Computed values

Sn2O3 (R-3) by a model fitted to full electron-phonon transport (PBEsol, on bands fitted to HSE06's) → optimal orientation-averaged p-type S²σ from a model fitted to full e-ph matrix elements 4.5 μW/(cm K²)
Er2CuAl (P4/mmm) by r²SCAN → E_form -0.4 eV atom⁻¹
Mo2ZnO7 (P21) by HSE → calculated E_g^dir 4.86 eV
Mo3W4 (I4/mmm) by r²SCAN → r2SCAN electron-phonon resistivity at room temperature in the lowest-resistivity direction 6.30 micro-ohm cm